1. ZnAl₂P₂I₂ [#160], external pressure of 4 GPa: rVV10 volume 24.7 Å³/atom
2. In₂PSb [#160]: r²SCAN volume 30.3 Å³/atom
3. W₂MoS₃Se₃ [#8], (001) plane strained biaxially by +1.6%: optB88-vdW volume 20.3 Å³/atom
4. Cu₂ZnSiO₄ [#164]: PBE volume 11.1 Å³/atom
5. Ba₂BiTaO₆ [#123], external pressure of 16 GPa: LDA volume 13.9 Å³/atom
6. WReO6 [P4/mmm], at 3 GPa: PET-MAD-S 1.6 (machine-learned potential) volume 13.2 Å³/atom
7. InGa₇N₈ [#156]: GFN1-xTB (tight binding) volume 13.4 Å³/atom
8. InLiO [#123]: r2SCAN+rVV10 volume 13.2 Å³/atom
9. NaCu₃O₂ [#166], external pressure of 10 GPa: MACE-MPA-0 (machine-learned potential) (remark: doubtful: it relaxed to a cell whose proportions differ from the given one's by over 8%) volume 13.3 Å³/atom
10. PbSnOCl₂ [#59]: SevenNet-0 (machine-learned potential) volume 25.8 Å³/atom
11. Mo₂SSe₃ [#187]: GFN1-xTB (tight binding) (remark: doubtful: it relaxed to a cell whose proportions differ from the given one's by over 8%) volume 19.6 Å³/atom
12. Nb₆InSn [#200]: PBEsol volume 18.1 Å³/atom